Computed values

We ran DFT-r2SCAN on Sr2RhIrAl4 in Amm2 and found that its elastic stiffness constant C11 is 127 GPa, its elastic stiffness constant C12 is 57.9 GPa, its elastic stiffness constant C13 is 33.3 GPa, its elastic stiffness constant C22 is 155 GPa, its elastic stiffness constant C23 is 18.4 GPa and its elastic stiffness constant C33 is 88.9 GPa.
We ran r²SCAN+rVV10 on YSbAs2 in Pm and found that its elastic stiffness constant C44 is 17.4 GPa, its elastic stiffness constant C55 is 18.3 GPa, its elastic stiffness constant C66 is 70.6 GPa, its elastic stiffness constant C15 is 0.9 GPa, its elastic stiffness constant C25 is 0.0 GPa and its elastic stiffness constant C35 is -4.1 GPa.
We ran DFT-r2SCAN on YZrCu in Cmcm and found that its elastic stiffness constant C44 is 42.1 GPa, its elastic stiffness constant C55 is 37.7 GPa and its elastic stiffness constant C66 is 37.2 GPa.
We ran DFT-r2SCAN on Sr2RhIr3Ga4 in P-4m2 and found that its elastic stiffness constant C11 is 176 GPa, its elastic stiffness constant C12 is 77.6 GPa, its elastic stiffness constant C13 is 102 GPa, its elastic stiffness constant C33 is 168 GPa, its elastic stiffness constant C44 is 41.4 GPa and its elastic stiffness constant C66 is 40.1 GPa.
When LaPdPt4 in P-6m2 is calculated with DFT-r2SCAN, the elastic stiffness constant C11 is 278 GPa, the elastic stiffness constant C12 is 143 GPa, the elastic stiffness constant C13 is 125 GPa, the elastic stiffness constant C33 is 326 GPa and the elastic stiffness constant C44 is 69.6 GPa.
We ran DFT-r2SCAN on Y2PtS in Cmcm and found that its elastic stiffness constant C11 is 153 GPa, its elastic stiffness constant C12 is 43.7 GPa, its elastic stiffness constant C13 is 95.1 GPa, its elastic stiffness constant C22 is 182 GPa, its elastic stiffness constant C23 is 65.7 GPa and its elastic stiffness constant C33 is 147 GPa.
We ran DFT-r2SCAN on V2PtC in R-3m and found that its elastic stiffness constant C11 is 446 GPa, its elastic stiffness constant C12 is 157 GPa, its elastic stiffness constant C13 is 153 GPa, its elastic stiffness constant C33 is 496 GPa, its elastic stiffness constant C44 is 108 GPa and its elastic stiffness constant C14 is 34.6 GPa.
When PdAu4 in C2/m is calculated with DFT-r2SCAN (remark: elastically unstable), the elastic stiffness constant C44 is 20.9 GPa, the elastic stiffness constant C55 is 38.1 GPa, the elastic stiffness constant C66 is 29.2 GPa, the elastic stiffness constant C15 is 5.7 GPa, the elastic stiffness constant C25 is -35.2 GPa and the elastic stiffness constant C35 is 0.1 GPa.